| formula | space group | system | theory | remark | largest spin moment on one atom [μB] | lab value |
|---|---|---|---|---|---|---|
| LiNbO3-type TiNiO$_3$ | - | - | r²SCAN | not the ground state | 1.636 | TiNiO3 (R-3): ordered moment 2.3 μB (for Ni, neutron diffraction) |
| Ni$_6$V$_6$O$_{20}$Cl | C2 | - | r2SCAN+rVV10 | - | 1.675 | - |
| Rb2AgFeF6 | Fm-3m | - | GGA-PBEsol | not the ground state | 4.073 | - |
| Ca-Cu compound Ca$_2$Cu$_3$ | - | thin film exposing the (10$\bar{1}$0) face, roughly 11 Å in thickness, outermost Ca sites occupied by Eu | GGA-PBEsol | - | 6.907 | - |
| NaCuF$_3$ (sodium copper fluoride) | Pnma | - | r2SCAN+D4 | - | 0.786 | - |
| Rb$_2$VMnF$_6$ (rubidium vanadium manganese fluoride) | Fm$\bar{3}$m | - | GGA-PBEsol | - | 4.086 | - |
| ferberite (FeWO$_4$) | - | (001)-oriented surface, 9.8-Å-thick slab | r2SCAN+rVV10 | - | 3.534 | - |
| AgCrTe2 | R-3m | (11-20) surface, 7.9 Å film | r²SCAN | - | 3.499 | - |
| CdNiF$_4$ (cadmium nickel fluoride) | Cmmm | (100)-oriented surface, 10.4-Å-thick slab | PBEsol+U | - | 1.864 | - |
| Nb-Mo-Ru compound Nb$_3$Mo$_2$Ru | - | thin film exposing the (010) face, around 14 Å thick, {110} surface in the parent cubic setting, substitutional Co on the outermost Ru sites | r²SCAN | doubtful | 1.438 | - |
| CaCrF5 | C2/m | - | MS2 | - | 2.800 | - |
| RbAmCO5 | P63/mmc | - | r²SCAN | - | 4.495 | - |